Computed values

Within LAK on r2SCAN geometries, an O atom (bonded to 2 Ga and 1 Zn; 3.14 Å from the defect) at an O vacancy holding one H (charge +1; as H on metal; the missing O was bonded to 3 Ga; nearest metals Ga at 1.8 Å, Ga at 1.8 Å, Ga at 2.0 Å, Zn at 2.9 Å and Ga at 3.0 Å) in amorphous gallium-zinc oxide (5:1 Ga:Zn) (remark: such values missed their lab check; a learned potential made the glass) is found to have a ¹⁷O quadrupole coupling C_Q (eQV_zz/h) of 5.34 MHz.

Within LAK on r2SCAN geometries, an O atom (bonded to 2 In and 2 Ga at 1.84 to 2.43 Å) in amorphous indium-gallium oxide (3:1 In:Ga) (quenched structure 7, no defects) (remark: such values missed their lab check; a learned potential made the glass) is found to have a ¹⁷O quadrupole coupling C_Q (eQV_zz/h) of -3.67 MHz.

An O atom (bonded to 2 In and 2 Zn; 3.18 Å from the defect) at an O vacancy with one H 3.4 Å away (charge -1; as H on metal; the missing O was bonded to 3 In and 1 Zn; the metals nearest to the vacant site are In at 1.7 Å, Zn at 2.0 Å, Zn at 2.2 Å, Zn at 2.7 Å and Zn at 3.0 Å) in amorphous indium-zinc oxide (1:3 In:Zn) was studied in LAK on r2SCAN geometries (remark: such values missed their lab check; a learned potential made the glass; it may ionize in a larger cell; metals trap two of the electrons, and in HSE06 such forms are almost never as stable as charge +1), where its ¹⁷O quadrupole coupling C_Q (eQV_zz/h) equals 2.96 MHz.

An O atom (bonded to 4 Zn; 2.97 Å from the defect) (the lower in coupling of 2 such) at an O vacancy with one H 2.3 Å away (charge -1; as H on metal; the missing O was bonded to 1 Ga and 3 Zn; the metals nearest to the vacant site are Zn at 1.3 Å, Ga at 1.5 Å, Zn at 2.0 Å, Zn at 2.4 Å and Zn at 3.5 Å) in amorphous gallium-zinc oxide (1:5 Ga:Zn) was studied in r²SCAN (remark: such values missed their lab check; a learned potential made the glass; metals trap two of the electrons, and in HSE06 such forms are almost never as stable as charge +1), where its ¹⁷O quadrupole coupling C_Q (eQV_zz/h) equals -1.26 MHz and its asymmetry parameter η of the electric field gradient tensor equals 0.17.

Within HSE06 on r2SCAN geometries, an O atom (bonded to 1 Ga and 2 Zn; 2.81 Å from the defect) at interstitial H (charge -1; as H on metal; nearest metals Zn at 1.7 Å, Zn at 1.7 Å, Zn at 2.6 Å, Ga at 2.7 Å and Zn at 2.7 Å) in amorphous gallium-zinc oxide (1:2 Ga:Zn) (remark: such values missed their lab check; a learned potential made the glass; usually not the lowest form at this charge) is found to have a ¹⁷O quadrupole coupling C_Q (eQV_zz/h) of 5.55 MHz.

Within r²SCAN, an O atom (bonded to 2 In and 2 Ga; 3.05 Å from the defect) at an O vacancy holding one H (charge +1; as H on metal; the missing O was bonded to 1 In and 2 Ga; nearest metals Ga at 1.7 Å, In at 2.1 Å, Ga at 2.3 Å, Ga at 3.2 Å and Ga at 3.4 Å) in amorphous indium-gallium oxide (1:5 In:Ga) (remark: such values missed their lab check; a learned potential made the glass) is found to have a ¹⁷O quadrupole coupling C_Q (eQV_zz/h) of 2.06 MHz and an asymmetry parameter η of the electric field gradient tensor of 0.60.

Within r²SCAN, an O atom (neighbours Ga at 1.78 Å (which has 4 O), In at 2.11 Å (5 O), In at 2.15 Å (6 O); 2.78 Å from the defect) at an O vacancy holding one H (charge +1; as H on metal; the missing O was bonded to 3 Ga; nearest metals Ga at 1.6 Å, Ga at 2.8 Å, Ga at 2.9 Å, In at 3.1 Å and Ga at 3.5 Å) in amorphous indium-gallium oxide (1:2 In:Ga) (remark: such values missed their lab check; a learned potential made the glass) is found to have a ¹⁷O quadrupole coupling C_Q (eQV_zz/h) of 4.79 MHz and an asymmetry parameter η of the electric field gradient tensor of 0.76.

An O atom (bonded to 4 Zn at 1.90 to 1.99 Å) in amorphous gallium-zinc oxide (1:1 Ga:Zn) (quenched structure 6, no defects) was studied in r2SCAN with semicore states (remark: such values missed their lab check; a learned potential made the glass), where its ¹⁷O quadrupole coupling C_Q (eQV_zz/h) equals -2.33 MHz.

Within HSE06 on r2SCAN geometries, an O atom (bonded to 4 In; 3.21 Å from the defect) at two interstitial H from a split H2 (charge 0; as one H on metal and a hydroxyl; the metals nearest to either H are Zn at 1.7 Å, In at 2.1 Å, In at 2.6 Å, In at 2.8 Å and In at 2.9 Å) in amorphous indium-zinc oxide (2:1 In:Zn) (remark: such values missed their lab check; a learned potential made the glass; the sign means little, as η is near 1) is found to have a ¹⁷O quadrupole coupling C_Q (eQV_zz/h) of -1.94 MHz.

Within HSE06 on r2SCAN geometries, an O atom (bonded to 3 Ga; 2.76 Å from the defect) at an O vacancy holding two H (charge 0; as two H on metals; the missing O was bonded to 3 Ga; nearest metals Ga at 1.8 Å, Ga at 1.9 Å, Ga at 2.0 Å, Ga at 2.8 Å and Ga at 3.2 Å) in Ga₂O₃ (amorphous) (remark: such values missed their lab check; a learned potential made the glass) is found to have a ¹⁷O quadrupole coupling C_Q (eQV_zz/h) of 5.81 MHz.

An O atom (neighbours Ga at 1.90 Å (which has 4 O), Ga at 1.97 Å (3 O), In at 2.13 Å (5 O), In at 2.24 Å (4 O); 3.14 Å from the defect) at an O vacancy holding one H (charge -1; as H on metal; the missing O was bonded to 1 In and 2 Ga; nearest metals Ga at 2.0 Å, Ga at 2.2 Å, In at 2.3 Å, In at 2.8 Å and In at 3.5 Å) in amorphous indium-gallium oxide (1:1 In:Ga) was studied in r²SCAN (remark: such values missed their lab check; a learned potential made the glass; metals trap two of the electrons, and in HSE06 such forms are almost never as stable as charge +1; includes a lasting rearrangement of the glass), where its ¹⁷O quadrupole coupling C_Q (eQV_zz/h) equals 2.27 MHz and its asymmetry parameter η of the electric field gradient tensor equals 0.37.

Within r²SCAN, an O atom (bonded to 1 In, 1 Ga and 1 Zn; 3.83 Å from the defect) at an O vacancy with one H 3.7 Å away (charge -1; as H on metal; the missing O was bonded to 1 In, 1 Ga and 2 Zn; the metals nearest to the vacant site are Ga at 1.2 Å, Ga at 1.7 Å, Ga at 2.8 Å, Zn at 3.0 Å and In at 3.3 Å) in amorphous InGaZnO4 (cooled at 3 K/ps) (remark: such values missed their lab check; a learned potential made the glass; it may ionize in a larger cell; metals trap two of the electrons, and in HSE06 such forms are almost never as stable as charge +1) is found to have a ¹⁷O quadrupole coupling C_Q (eQV_zz/h) of 4.99 MHz and an asymmetry parameter η of the electric field gradient tensor of 0.52.

An O atom (of a hydroxyl; neighbours Zn at 2.04 Å (which has 5 O), Ga at 2.10 Å (5 O), Zn at 2.15 Å (5 O); H at 0.973 Å; 0.97 Å from the defect) at interstitial H (charge -1; as a hydroxyl; nearest metals Zn at 2.5 Å, Ga at 2.5 Å, Zn at 2.6 Å, Ga at 2.7 Å and Zn at 2.8 Å) in amorphous In-Ga-Zn oxide (In:Ga:Zn = 1:1:2) was studied in LAK on r2SCAN geometries (remark: such values missed their lab check; a learned potential made the glass; metals trap two of the electrons, and in HSE06 such forms are almost never as stable as charge +1; includes a lasting rearrangement of the glass), where its ¹⁷O quadrupole coupling C_Q (eQV_zz/h) equals -6.10 MHz and its asymmetry parameter η of the electric field gradient tensor equals 0.42.

Within LAK on r2SCAN geometries, an O atom (bonded to 1 In and 3 Zn; 2.89 Å from the defect) at an O vacancy holding one H (charge +1; as H on metal; the missing O was bonded to 4 Zn; nearest metals Zn at 1.8 Å, Zn at 2.1 Å, Zn at 2.7 Å, Zn at 2.8 Å and Ga at 3.5 Å) in In-Ga-Zn oxide (amorphous, 1:3:6 metal atomic ratio) (remark: such values missed their lab check; a learned potential made the glass) is found to have a ¹⁷O quadrupole coupling C_Q (eQV_zz/h) of -1.24 MHz.

An O atom (bonded to 3 In and 1 Ga; 2.49 Å from the defect) at an O vacancy holding two H (charge 0; as two H on metals; the missing O was bonded to 3 In and 1 Zn; nearest metals In at 2.1 Å, In at 2.1 Å, Zn at 2.3 Å, In at 2.5 Å and Zn at 2.9 Å) in In-Ga-Zn oxide (amorphous, 3:1:1 metal atomic ratio) was studied in r²SCAN (remark: such values missed their lab check; a learned potential made the glass), where its ¹⁷O quadrupole coupling C_Q (eQV_zz/h) equals 1.86 MHz and its asymmetry parameter η of the electric field gradient tensor equals 0.72.

An O atom (bonded to 2 Ga and 1 Zn at 1.82 to 2.05 Å) in amorphous gallium-zinc oxide (2:1 Ga:Zn) (quenched structure 8, no defects) was studied in r2SCAN with semicore states (remark: such values missed their lab check; a learned potential made the glass; the sign means little, as η is near 1), where its ¹⁷O quadrupole coupling C_Q (eQV_zz/h) equals 4.88 MHz.

Within HSE06 on r2SCAN geometries, an O atom (bonded to 2 Ga and 1 Zn; 3.15 Å from the defect) at an O vacancy holding one H (charge -1; as H on metal; the missing O was bonded to 3 In; nearest metals In at 2.1 Å, In at 2.6 Å, In at 2.6 Å, Ga at 2.6 Å and Ga at 3.1 Å) in In-Ga-Zn oxide (amorphous, 2:1:3 metal atomic ratio) (remark: such values missed their lab check; a learned potential made the glass; the structure isn't a minimum in HSE06; it may ionize in a larger cell; metals trap two of the electrons, and in HSE06 such forms are almost never as stable as charge +1) is found to have a ¹⁷O quadrupole coupling C_Q (eQV_zz/h) of 4.92 MHz.

Within LAK on r2SCAN geometries, an O atom (bonded to 3 In; 3.87 Å from the defect) at interstitial H (charge -1; as a hydroxyl; nearest metals In at 2.6 Å, In at 2.7 Å, In at 2.7 Å, In at 2.9 Å and In at 2.9 Å) in In₂O₃ (amorphous) (remark: such values missed their lab check; a learned potential made the glass; metals trap two of the electrons, and in HSE06 such forms are almost never as stable as charge +1; includes a lasting rearrangement of the glass) is found to have a ¹⁷O quadrupole coupling C_Q (eQV_zz/h) of 4.45 MHz.

Within r²SCAN, an O atom (bonded to 2 Ga and 1 Zn; 3.03 Å from the defect) at an O vacancy holding one H (charge +1; as H on metal; the missing O was bonded to 1 In, 1 Ga and 1 Zn; nearest metals Zn at 2.0 Å, Ga at 2.0 Å, In at 2.9 Å, Ga at 3.1 Å and Ga at 3.2 Å) in In-Ga-Zn oxide (amorphous, 1:2:1 metal atomic ratio) (remark: such values missed their lab check; a learned potential made the glass) is found to have a ¹⁷O quadrupole coupling C_Q (eQV_zz/h) of 4.80 MHz and an asymmetry parameter η of the electric field gradient tensor of 0.45.

Within HSE06 on r2SCAN geometries, an O atom (bonded to 2 In and 2 Zn; 2.80 Å from the defect) at an O vacancy (charge +2; the missing O was bonded to 2 In and 2 Zn; nearest metals In at 2.1 Å, Zn at 2.4 Å, In at 2.5 Å, Zn at 2.7 Å and Zn at 2.9 Å) in In-Ga-Zn oxide (amorphous, 5:1:3 metal atomic ratio) (remark: such values missed their lab check; a learned potential made the glass; includes a lasting rearrangement of the glass) is found to have a ¹⁷O quadrupole coupling C_Q (eQV_zz/h) of 2.47 MHz.

An O atom (bonded to 3 In and 1 Ga; 2.76 Å from the defect) at an O vacancy with one H 3.5 Å away (charge -1; as H on metal; the missing O was bonded to 3 In and 1 Zn; the metals nearest to the vacant site are In at 1.9 Å, In at 2.2 Å, In at 2.2 Å, In at 2.4 Å and Zn at 2.9 Å) in In-Ga-Zn oxide (amorphous, 4:2:3 metal atomic ratio) was studied in HSE06 on r2SCAN geometries (remark: such values missed their lab check; a learned potential made the glass; it may ionize in a larger cell; metals trap two of the electrons, and in HSE06 such forms are almost never as stable as charge +1), where its ¹⁷O quadrupole coupling C_Q (eQV_zz/h) equals 2.15 MHz.

Within LAK on r2SCAN geometries, an O atom (bonded to 2 In, 1 Ga and 1 Zn; 2.37 Å from the defect) at an O vacancy holding one H (charge -1; as H on metal; the missing O was bonded to 3 In and 1 Zn; nearest metals Zn at 1.7 Å, In at 1.9 Å, In at 2.0 Å, In at 2.4 Å and Ga at 3.7 Å) in In-Ga-Zn oxide (amorphous, 2:1:1 metal atomic ratio) (remark: such values missed their lab check; a learned potential made the glass; it may ionize in a larger cell; metals trap two of the electrons, and in HSE06 such forms are almost never as stable as charge +1; the sign means little, as η is near 1) is found to have a ¹⁷O quadrupole coupling C_Q (eQV_zz/h) of 3.22 MHz.

An O atom (bonded to 2 Ga and 1 Zn; to 1 In, 2 Ga and 1 Zn without the defect; 3.04 Å from the defect) at interstitial H (charge +1; as a hydroxyl; nearest metals Zn at 2.2 Å, Zn at 2.4 Å, In at 2.6 Å, Zn at 2.6 Å and Ga at 2.9 Å) in In-Ga-Zn oxide (amorphous, 1:3:2 metal atomic ratio) was studied in LAK on r2SCAN geometries (remark: such values missed their lab check; a learned potential made the glass), where its ¹⁷O quadrupole coupling C_Q (eQV_zz/h) equals 3.69 MHz.

Within r²SCAN, an O atom (bonded to 3 In; 3.18 Å from the defect) at an O vacancy with one H 3.6 Å away (charge -1; as H on metal; the missing O was bonded to 3 In and 1 Zn; the metals nearest to the vacant site are In at 1.7 Å, In at 2.0 Å, In at 2.3 Å, In at 3.5 Å and In at 3.9 Å) in In-Ga-Zn oxide (amorphous, 10:1:1 metal atomic ratio) (remark: such values missed their lab check; a learned potential made the glass; it may ionize in a larger cell; metals trap two of the electrons, and in HSE06 such forms are almost never as stable as charge +1) is found to have a ¹⁷O quadrupole coupling C_Q (eQV_zz/h) of 5.16 MHz and an asymmetry parameter η of the electric field gradient tensor of 0.84.

An O atom (bonded to 1 In and 2 Ga; to 2 In and 2 Ga without the defect; 3.47 Å from the defect) at interstitial H (charge -1; as a hydroxyl; nearest metals In at 2.4 Å, In at 2.5 Å, In at 2.5 Å, In at 2.9 Å and Ga at 3.2 Å) in amorphous indium-gallium oxide (2:1 In:Ga) was studied in r²SCAN (remark: such values missed their lab check; a learned potential made the glass; it may ionize in a larger cell; metals trap two of the electrons, and in HSE06 such forms are almost never as stable as charge +1; includes a lasting rearrangement of the glass), where its ¹⁷O quadrupole coupling C_Q (eQV_zz/h) equals -4.22 MHz and its asymmetry parameter η of the electric field gradient tensor equals 0.87.

Within r²SCAN, an O atom (bonded to 1 In and 2 Ga; 3.84 Å from the defect) at an O vacancy (charge +2; the missing O was bonded to 2 Ga and 1 Zn; nearest metals Ga at 1.9 Å, Zn at 2.1 Å, Ga at 2.6 Å, Ga at 3.4 Å and Ga at 3.4 Å) in amorphous In-Ga-Zn oxide (In:Ga:Zn = 1:4:1) (remark: such values missed their lab check; a learned potential made the glass; includes a lasting rearrangement of the glass; the sign means little, as η is near 1) is found to have a ¹⁷O quadrupole coupling C_Q (eQV_zz/h) of -2.46 MHz and an asymmetry parameter η of the electric field gradient tensor of 0.94.

Within LAK on r2SCAN geometries, an O atom (bonded to 3 In and 1 Zn at 2.05 to 2.27 Å) in amorphous In-Ga-Zn oxide (In:Ga:Zn = 1:1:4) (defect-free, quenched sample 6) (remark: such values missed their lab check; a learned potential made the glass) is found to have a ¹⁷O quadrupole coupling C_Q (eQV_zz/h) of 1.85 MHz.

An O atom (bonded to 1 In, 1 Ga and 1 Zn; 3.51 Å from the defect) at interstitial H (charge +1; as a hydroxyl; nearest metals Ga at 2.4 Å, Ga at 2.6 Å, In at 2.7 Å, Ga at 2.8 Å and Ga at 3.0 Å) in In-Ga-Zn oxide (amorphous, 2:3:1 metal atomic ratio) was studied in r²SCAN (remark: such values missed their lab check; a learned potential made the glass), where its ¹⁷O quadrupole coupling C_Q (eQV_zz/h) equals 5.55 MHz and its asymmetry parameter η of the electric field gradient tensor equals 0.45.

Within r²SCAN, an O atom (bonded to 1 In, 1 Ga and 2 Zn; to 1 In and 2 Zn without the defect; 3.44 Å from the defect) at interstitial H (charge +1; as a hydroxyl; nearest metals Zn at 2.3 Å, Ga at 2.5 Å, Zn at 2.5 Å, In at 2.7 Å and Ga at 2.9 Å) in In-Ga-Zn oxide (amorphous, 2:1:2 metal atomic ratio) (remark: such values missed their lab check; a learned potential made the glass) is found to have a ¹⁷O quadrupole coupling C_Q (eQV_zz/h) of 2.47 MHz and an asymmetry parameter η of the electric field gradient tensor of 0.81.

Within HSE06 on r2SCAN geometries, an O atom (bonded to 1 In and 2 Ga; 3.16 Å from the defect) at interstitial H (charge +1; as a hydroxyl; nearest metals Ga at 2.4 Å, Zn at 2.5 Å, Ga at 2.8 Å, Zn at 2.9 Å and Ga at 3.1 Å) in In-Ga-Zn oxide (amorphous, 3:2:1 metal atomic ratio) (remark: such values missed their lab check; a learned potential made the glass) is found to have a ¹⁷O quadrupole coupling C_Q (eQV_zz/h) of 5.37 MHz.

Within LAK on r2SCAN geometries, an O atom (bonded to 1 In and 3 Zn; 3.04 Å from the defect) at interstitial H (charge -1; as a hydroxyl; nearest metals In at 2.2 Å, Zn at 2.3 Å, Zn at 2.3 Å, Zn at 2.5 Å and Zn at 2.8 Å) in amorphous indium-zinc oxide (1:1 In:Zn) (remark: such values missed their lab check; a learned potential made the glass; it may ionize in a larger cell; metals trap two of the electrons, and in HSE06 such forms are almost never as stable as charge +1) is found to have a ¹⁷O quadrupole coupling C_Q (eQV_zz/h) of 1.79 MHz.

An O atom (bonded to 4 Zn; 2.84 Å from the defect) at interstitial H (charge +1; as a hydroxyl; nearest metals Zn at 2.4 Å, Zn at 2.4 Å, Zn at 2.5 Å, Zn at 2.6 Å and Zn at 2.7 Å) in amorphous indium-zinc oxide (1:5 In:Zn) was studied in HSE06 on r2SCAN geometries (remark: such values missed their lab check; a learned potential made the glass; includes a lasting rearrangement of the glass), where its ¹⁷O quadrupole coupling C_Q (eQV_zz/h) equals 2.38 MHz.